Calculated properties

[LAK with a full core hole on r²SCAN geometries] a-InGaZnO₄ (low density, 5.53 g/cc), O atom (neighbours Ga at 1.85 Å (which has 4 O), Ga at 1.90 Å (4 O), In at 2.16 Å (6 O)), defect-free, melt-quenched sample 2, broadened by 1 eV, energy scale aligned to the experimental peak of ZnO (remark: such values missed their lab check; a learned potential made the glass): O K-edge XANES onset energy at σ = 0.25 Mb = 532.59 eV, O K-edge absorption centroid position in the 528–548 eV window = 538.51 eV, location of the 1st of 2 maxima in the O K-edge absorption cross-section = 534.8 eV, position of the 2nd of 2 oxygen K-edge absorption peaks = 544.9 eV
[r²SCAN with a full core hole] non-crystalline Ga₂O₃, O atom (neighbours Ga at 1.85 Å (which has 4 O), Ga at 1.94 Å (4 O), Ga at 1.99 Å (5 O)), defect-free, melt-quenched sample 3, broadened by 1 eV, energy scale aligned to the experimental peak of ZnO (remark: such values missed their lab check; a learned potential made the glass): O K-edge XANES onset energy at σ = 0.25 Mb = 532.96 eV, O K-edge absorption centroid position in the 528–548 eV window = 538.69 eV, location of the 1st of 2 maxima in the O K-edge absorption cross-section = 534.9 eV, position of the 2nd of 2 oxygen K-edge absorption peaks = 537.5 eV
[LAK with a full core hole on r²SCAN geometries] a-In-Ga-O (cation ratio In:Ga = 3:1), O atom (neighbours Ga at 1.81 Å (which has 5 O), In at 2.08 Å (5 O), In at 2.09 Å (6 O)), defect-free, melt-quenched sample 1, broadened by 1 eV, energy scale aligned to the experimental peak of ZnO (remark: such values missed their lab check; a learned potential made the glass): O K-edge XANES onset energy at σ = 0.25 Mb = 531.95 eV, O K-edge absorption centroid position in the 528–548 eV window = 538.77 eV, location of the 1st of 3 maxima in the O K-edge absorption cross-section = 534.8 eV, position of the 2nd of 3 oxygen K-edge absorption peaks = 540.3 eV, O K-edge XAS peak energy E_peak (3rd of 3) = 543.3 eV
[r²SCAN with a full core hole] a-In-Ga-O (cation ratio In:Ga = 1:1), O atom (neighbours Ga at 1.83 Å (which has 4 O), In at 2.05 Å (5 O), In at 2.19 Å (6 O); 2.9 Å from the defect) at an O vacancy (charge 0; the missing O was bonded to 3 In; nearest metals In at 1.7 Å, In at 1.9 Å, In at 2.6 Å, Ga at 3.4 Å and Ga at 3.5 Å), convolved with a 1 eV broadening function, energies calibrated on the observed peak of ZnO (remark: such values missed their lab check; a learned potential made the glass): O K-edge XANES onset energy at σ = 0.25 Mb = 531.32 eV, O K-edge absorption centroid position in the 528–548 eV window = 538.70 eV, location of the 1st of 3 maxima in the O K-edge absorption cross-section = 533.8 eV, position of the 2nd of 3 oxygen K-edge absorption peaks = 538.2 eV, O K-edge XAS peak energy E_peak (3rd of 3) = 544.8 eV
[r²SCAN with a full core hole] amorphous In-Ga-Zn oxide (In:Ga:Zn = 5:1:3), O atom (neighbours Ga at 1.82 Å (which has 4 O), Ga at 1.83 Å (4 O), Zn at 2.05 Å (5 O)), defect-free, quenched sample 2, 1 eV broadening, energy scale calibrated to ZnO's measured peak (remark: such values missed their lab check; a learned potential made the glass): O K-edge XANES onset energy at σ = 0.25 Mb = 532.56 eV, O K-edge absorption centroid position in the 528–548 eV window = 538.65 eV, E_peak of the O K-edge absorption (single peak) = 536.3 eV
[r²SCAN with a full core hole] amorphous indium gallium zinc oxide with an atomic ratio of In:Ga:Zn = 1:1:4, O atom (neighbours Ga at 1.90 Å (which has 4 O), Zn at 2.02 Å (5 O), Zn at 2.07 Å (4 O), Zn at 2.10 Å (5 O); 3.96 Å from the defect) at an O vacancy (charge 0; the missing O was bonded to 1 In, 1 Ga and 1 Zn; nearest metals Ga at 1.4 Å, Zn at 1.5 Å, In at 2.8 Å, Ga at 3.3 Å and Zn at 3.5 Å), convolved with a 1 eV broadening function, energies calibrated on the observed peak of ZnO (remark: such values missed their lab check; a learned potential made the glass): O K-edge XANES onset energy at σ = 0.25 Mb = 532.28 eV, O K-edge absorption centroid position in the 528–548 eV window = 538.48 eV, location of the 1st of 3 maxima in the O K-edge absorption cross-section = 534.1 eV, position of the 2nd of 3 oxygen K-edge absorption peaks = 538.0 eV, O K-edge XAS peak energy E_peak (3rd of 3) = 541.8 eV
[LAK with a full core hole on r²SCAN geometries] amorphous indium gallium zinc oxide with an atomic ratio of In:Ga:Zn = 1:3:6, O atom (neighbours Ga at 1.84 Å (which has 4 O), Ga at 1.87 Å (4 O), In at 2.09 Å (5 O)), defect-free, melt-quenched sample 2, broadened by 1 eV, energy scale aligned to the experimental peak of ZnO (remark: such values missed their lab check; a learned potential made the glass): O K-edge XANES onset energy at σ = 0.25 Mb = 532.74 eV, O K-edge absorption centroid position in the 528–548 eV window = 538.58 eV, location of the 1st of 3 maxima in the O K-edge absorption cross-section = 534.4 eV, position of the 2nd of 3 oxygen K-edge absorption peaks = 537.7 eV, O K-edge XAS peak energy E_peak (3rd of 3) = 546.3 eV
[r²SCAN with a full core hole] amorphous indium gallium zinc oxide with an atomic ratio of In:Ga:Zn = 4:2:3, O atom (neighbours Zn at 1.80 Å (which has 3 O), In at 2.07 Å (6 O), In at 2.14 Å (6 O)), defect-free, melt-quenched sample 1, broadened by 1 eV, energy scale aligned to the experimental peak of ZnO (remark: such values missed their lab check; a learned potential made the glass): O K-edge XANES onset energy at σ = 0.25 Mb = 531.57 eV, O K-edge absorption centroid position in the 528–548 eV window = 538.36 eV, location of the 1st of 3 maxima in the O K-edge absorption cross-section = 533.8 eV, position of the 2nd of 3 oxygen K-edge absorption peaks = 537.5 eV, O K-edge XAS peak energy E_peak (3rd of 3) = 541.2 eV